First-principles data

spinel NiCo2S4, biaxial ε_∥ = -2.4%, (110) plane
functional: PBE
computed band gap: 0.00 eV
lab value: unstrained NiCo2S4 (spinel, Fd-3m): band gap 0 eV (metallic, no gap)

Mn2PAs (space group No. 31), biaxial ε_∥ = +3%, (001) plane
functional: MACE-MPA-0 (machine-learned potential)
volume: 13.5 Å³/atom

TaNb5As3P3 (space group No. 8), +3.6% [010]/[001] shear strain
functional: PET-OMat-S (machine-learned potential)
energy relative to the unstrained cell: 11.26 meV/atom
shear stress: 5.902 GPa

TaCd3 (space group No. 221)
functional: PBEsol
volume: 18.8 Å³/atom

Bi2InGaO6 (space group No. 146)
functional: MACE-MPA-0 (machine-learned potential)
remark: without LO-TO splitting
highest zone-center phonon frequency: 548 cm-1

ScSn2TaO6 (space group No. 38)
functional: PBE
hole mass (harmonic mean over directions): 0.583 m_e

Ge2SSe (space group No. 11)
functional: rev-vdW-DF2
density: 4.790 g/cm³
mean distance to the nearest neighbour: 2.491 Å

BaSrHf2O6 (space group No. 65)
functional: PBE+U
computed band gap: 3.54 eV

Pb2RuNbO6 (space group I4/m)
functional: PBEsol
density: 9.317 g/cm³
mean distance to the nearest neighbour: 2.124 Å
lattice constant a: 5.608 Å
lattice constant c: 7.984 Å
mean distance from the Nb site to its 6 nearest neighbours: 1.988 Å

Co2HfSi2 (space group No. 139), +2.4% uniaxial strain parallel to [001]
functional: PBEsol
remark: without LO-TO splitting
highest zone-center phonon frequency: 510 cm-1

BiSbTe3 (space group No. 166), 33% unlike-species pairs, R-3m ordering
functional: r²SCAN+D3(BJ)
remark: doubtful: it includes the strain energy of another functional's geometry
energy relative to the R-3m order with 0% unlike pairs: 1.023 meV/atom

NiPd2Zn (space group P4/mmm)
functional: PBE
density of states within about 0.2 eV of the Fermi level: 0.782 states/eV per atom
mean Fermi velocity: 2.799 10⁵ m/s
spin polarisation near the Fermi level: -27.49 %

GaAlNP (space group P3m1)
functional: PBE
remark: without LO-TO splitting
highest zone-center phonon frequency: 546 cm-1

Pb3ZrPtO7 (space group No. 107)
functional: r2SCAN
remark: doubtful
density of states within about 0.4 eV of the Fermi level: 0.089 states/eV per atom

Fe3Co3Ni4 (space group No. 99), -1% uniaxial strain parallel to [001]
functional: SevenNet-0 (machine-learned potential)
energy relative to the unstrained cell: 0.388 meV/atom
uniaxial stress, positive in tension: -1.068 GPa

VNbO4 (space group No. 65), +3% uniaxial strain parallel to [010]
functional: PBE
longest distance from V to its first shell of neighbours: 2.095 Å
mean transverse strain: -0.431 %

NaIO2F2 (space group No. 63), biaxial ε_∥ = -1.2%, (010) plane
functional: PBEsol
longest distance from Na to its first shell of neighbours: 2.350 Å
strain normal to the (010) plane: 0.392 %

RbLi2CuO2 (space group No. 107)
functional: PBEsol
volume: 13.6 Å³/atom

CuIn2 (space group No. 225), with the lattice vectors of AuIn2
functional: AM05
lowest optical phonon at the zone centre (negative if imaginary): 96.08 cm⁻¹

MnI2 (space group C2/m), +1.2% uniaxial strain along [010]
functional: LDA
remark: doubtful
mean electron effective mass: 1.33 m_e

Cs2MnNiI6 (space group No. 164), -2.4% uniaxial strain parallel to [1-100]
functional: PBE
net magnetic moment: 0.30 μB/atom

SnWS2Se2 (space group No. 187)
functional: LDA
formation energy: -0.39 eV/atom

N2OBr (space group No. 166)
functional: rev-vdW-DF2
volume: 14.3 Å³/atom

wurtzite AlAs, with the lattice vectors of GaAs
functional: r2SCAN
elastic constant C13: 36.30 GPa
elastic constant C33: 163.9 GPa
elastic constant C44: 35.93 GPa
Poisson's ratio (Hill average): 0.262
longitudinal speed of sound in a polycrystal: 6.066 km/s
transverse speed of sound in a polycrystal: 3.444 km/s
lab value: unstrained AlAs (F-43m): longitudinal speed of sound 5.7 km/s (approximate, derived from GaAs/AlAs superlattice line frequencies with elastic model, along growth axis, Raman folded acoustic phonons); unstrained AlAs (zincblende, F-43m): Poisson's ratio 0.26